the aqueous cleavage of the Ga-O bond of GaF2(H2O)-OGa(OH)2(H2O) (a cluster model of Ga2O3) by H3PO4, 3 further explicit waters, etchant at 1 mol/L, a path on which the metal first binds the new group; ωB97M-V/SMD//B3LYP-D4 (remark: this method missed its lab check; includes the metal's uptake of water; the metal may hold too few waters; forms with a further bridge, which can be much lower, were left out); Gibbs energy change ΔG for forming the prereaction complex from the separated reactants at 25 °C: -23.1 kJ mol⁻¹; free energy of the Ga–O bond-forming transition state TS1 relative to the isolated reactants at 25 °C: 0.6 kJ mol⁻¹; relative Gibbs energy of intermediate 1 (bond intact, new group other than H2O on the metal center, 25 °C, separated reactants = 0): -27.3 kJ mol⁻¹; free energy at 25 °C of the second activated complex (3 hydrogen transfers) relative to the sum of the individual reactant free energies: -20.9 kJ mol⁻¹; Gibbs free energy of the second intermediate (bond intact, new non-water ligand on the metal) relative to the separated reactants at 25 °C: -57.5 kJ mol⁻¹; ΔG(separated reactants → Ga-O cleavage TS3) at 25 °C: -13.9 kJ mol⁻¹
TiN(111), with a full layer of O in the places of the next N, and H on one O in three, carrying the product of O-H* + RuCp2 → O-Ru(C5H5)* + CpH, reaction Ru(C5H5)* + H2 → RuH(C5H5)* + H* (with that H on an atom that held the fragment), 0.93 nm² cell, gas at 10 Pa; transition-state theory on r2SCAN+rVV10 (remark: not checked against measurements); Arrhenius activation energy for reaction from the adsorbed state (250 °C): 0.66 eV; log10 of the attempt frequency for reaction from the adsorbed state in s⁻¹ at 250 °C: 11.7; log10 of the surface reaction rate constant relative to the adsorbed state, k in s⁻¹, T = 250 °C: 5.3; log10(k_rev/s⁻¹) at 250 °C: 13.0; log₁₀ of the forward reaction rate per surface site (s⁻¹) at 250 °C, back reaction ignored: -2.6
*CHNH → *HCN + *H on Mo3Si(110) (Si-terminated); harmonic transition-state theory on rev-vdW-DF2 (remark: this method missed its lab check on barriers); lg(k_fwd/s⁻¹) at 200 °C: 0.4; lg(k_fwd/s⁻¹) at 300 °C: 2.7; lg(k_fwd/s⁻¹) at 400 °C: 4.3; log10 of the reverse rate constant in s⁻¹ at 300 °C, per site at unit coverages: 4.8
the reaction NH3* + F* → NH2* + HF* on Al/Ir-terminated IrAl(110); harmonic transition-state theory on r2SCAN+rVV10//rev-vdW-DF2 (remark: the same calculation in rev-vdW-DF2 missed its lab check on barriers); log10 of the reverse rate constant in s⁻¹ at 300 °C, per site at unit coverages: 9.7